We ran r²SCAN on the (130) Sc3Ge7 surface in Cmmm and found that its surface energy per unit area is 0.83 J m⁻².

We ran r²SCAN on the (111) surface of YInO3 in I212121 and found that its surface energy per unit area is 1.01 J m⁻².

When the (101) Ti4TaOs surface in C2/m is calculated with r²SCAN, the surface energy per unit area is 2.39 J m⁻².

When the (010) surface of PbAl2O4 in Ama2 is calculated with r²SCAN, the surface energy per unit area is 1.15 J m⁻².

When the (111) BaAg6O4 surface in Pnna is calculated with r²SCAN (remark: may be polar), the surface energy per unit area is 0.75 J m⁻².

We ran r²SCAN+rVV10 on the (103) La4InSb2 surface in I-42d and found that its surface energy per unit area is 1.01 J m⁻².

When the (201) Rb5Sb2P2 surface in C2/m is calculated with r²SCAN, the surface energy per unit area is 0.23 J m⁻².

When the (010) FePd5 surface in Cmmm is calculated with r²SCAN, the surface energy per unit area is 1.64 J m⁻².